TaN/o-Hf$_{0.5}$Zr$_{0.5}$O$_{2}$/TaN stack in short circuit ((001)-oriented Pca2_1 film, Ta-terminated (111) electrodes), 8 cation planes thick, ordered alloy, rock-salt TaN strained to fit the film, abrupt single-domain model, polarization counted from cubic fluorite, with 1/2 N added for each outermost cation at its top interface | RPBE on r²SCAN+rVV10 geometries (remark: not checked against measurements; an electrode reconstructed) | difference between the polarities in the two interfaces' mean electron barrier (polarized up minus down) -0.39 eV | energy difference between the polarities (polarized up minus down) 0.54 J/m²
shorted capacitor of polar (Pca21) ZrO2 (001) on Ti-ended TiN(111) and under Mo(110), 8 cation planes thick, rock-salt TiN and bcc Mo strained to fit the film, abrupt single-domain model, polarization counted from cubic fluorite | r²SCAN+rVV10 (remark: not checked against measurements; a band edge is near the Fermi level in r2SCAN+rVV10, so carriers may spill into the film; electrons in the film probably pin an interface's barrier) | difference between the polarities in the two interfaces' mean electron barrier (polarized up minus down) 0.41 eV
TiN/o-ZrO$_{2}$/TiN stack in short circuit ((001)-oriented Pca2_1 film, Ti-terminated (111) electrodes), 8 cation planes thick, rock-salt TiN strained to fit the film, abrupt single-domain model, polarization counted from cubic fluorite, with 1/2 O removed and 1/2 N added for each outermost cation at its top interface | RPBE on r²SCAN+rVV10 geometries (remark: not checked against measurements; a band edge is near the Fermi level in r2SCAN+rVV10, so carriers may spill into the film; electrons in the film probably pin an interface's barrier) | difference between the polarities in the two interfaces' mean electron barrier (polarized up minus down) -0.08 eV
Pca2_1 Hf$_{0.5}$Zr$_{0.5}$O$_{2}$(001) ferroelectric capacitor with Si-terminated CoSi$_{2}$(001) electrodes under short-circuit boundary conditions, 8 cation planes thick, ordered alloy, fluorite-type CoSi2 strained to fit the film, abrupt single-domain model, polarization counted from cubic fluorite, with 1/2 O removed and 1/2 N added for each outermost cation at its top interface | RPBE on r²SCAN+rVV10 geometries (remark: not checked against measurements; the electrode is strained by up to 5.1%) | difference between the polarities in the two interfaces' mean electron barrier (polarized up minus down) 0.28 eV | energy difference between the polarities (polarized up minus down) 0.07 J/m²
tetragonal (P4mm) PbZr$_{0.5}$Ti$_{0.5}$O$_{3}$(001) sandwiched between short-circuited Pt(001) electrodes, 16 cation planes thick, ending in (Zr,Ti)O2 below and PbO above, ordered alloy, fcc Pt strained to fit the film, abrupt single-domain model | r²SCAN+rVV10 (remark: not checked against measurements) | difference between the polarities in the two interfaces' mean electron barrier (polarized up minus down) -0.13 eV | energy difference between the polarities (polarized up minus down) -0.71 J/m² | voltage on the top electrode that makes both polarities equally stable (to first order) 0.45 V
shorted capacitor of polar (Pca21) Hf0.5Zr0.5O2 (001) on Ti-ended TiN(111) and under Au(111), 8 cation planes thick, ordered alloy, rock-salt TiN and fcc Au strained to fit the film, abrupt single-domain model, polarization counted from cubic fluorite | TASK on r²SCAN+rVV10 geometries (remark: not checked against measurements; an electrode reconstructed) | difference between the polarities in the two interfaces' mean electron barrier (polarized up minus down) 1.12 eV
a shorted capacitor of polar (Pca21) Hf0.5Zr0.5O2 (001) between N-ended TiN(111) electrodes, 8 cation planes thick, ordered alloy, rock-salt TiN strained to fit the film, abrupt single-domain model, polarization counted from cubic fluorite, with 1/2 O removed for each outermost cation at its top interface | PBEsol on r²SCAN+rVV10 geometries (remark: not checked against measurements; an electrode reconstructed) | difference between the polarities in the two interfaces' mean electron barrier (polarized up minus down) -0.72 eV | energy difference between the polarities (polarized up minus down) 0.19 J/m²
short-circuited Rh(111)/Hf$_{0.5}$Zr$_{0.5}$O$_{2}$(111)/Rh(111) capacitor with the film in the ferroelectric Pca2_1 phase, 6 cation planes thick, ordered alloy, fcc Rh strained to fit the film, abrupt single-domain model, polarization counted from cubic fluorite, with 1/2 O added and 1/2 H added for each outermost cation at its top interface | r²SCAN+rVV10 (remark: not checked against measurements) | difference between the polarities in the two interfaces' mean electron barrier (polarized up minus down) 0.10 eV | energy difference between the polarities (polarized up minus down) -0.34 J/m² | voltage on the top electrode that makes both polarities equally stable (to first order) 0.50 V